Calculated properties

When CuNi2Pb (space group Fm-3m) is calculated with PET-OMat-S (machine-learned potential), the C11 is 117.5 GPa, the C12 is 129.8 GPa and the C44 is 50.08 GPa.

We ran HSE06 on Ge6SSe4Te (space group Cm) and found that its length of lattice vector a is 22.23 Å, its cell length b is 3.940 Å, its lattice parameter c is 6.803 Å, its crystal density is 5.323 g/cm3, its average nearest-neighbor distance is 2.602 Å and its β (conventional cell) is 107.4 deg.

When ReSSe5W2 (space group Cm) (biaxially strained by +3% in the (001) plane, cell otherwise fixed) is calculated with rev-vdW-DF2, the electronic DOS in a window of about ±0.2 eV centered on the Fermi energy is 0.534 states/eV per atom, the ΔE vs. the undeformed cell is 18.97 meV/atom and the mean in-plane normal stress in the tension-positive convention is 4.730 GPa.

When MoPd7 (space group I4/mmm) (-2.25% (100) biaxial strain) is calculated with OFR2, the electronic DOS in a window of about ±0.2 eV centered on the Fermi energy is 0.911 states/eV per atom.

We ran SCAN on AlFe2S2 (space group I4/mmm) (lattice fixed to that of Fe2TlS2) and found that its calculated band gap is 0.00 eV.

When Cd2SbZr (space group I-4m2) is calculated with r2SCAN, the V/N is 22.0 Å³/atom.

When AgBr6Fr2 (space group Fm-3m) is calculated with PBEsol, the electronic DOS in a window of about ±0.2 eV centered on the Fermi energy is 0.374 states/eV per atom.

We ran PBEsol on As3Ga4Sb (space group P-4m2) (remark: doubtful: the gap is so narrow that the bands may be crossed or inverted) and found that its calculated min. direct gap is 0.083 eV. Experiment gives GaAs0.75Sb0.25 (alloy, F-43m) a band gap of 1.08 eV (film, 300 K, photoemission).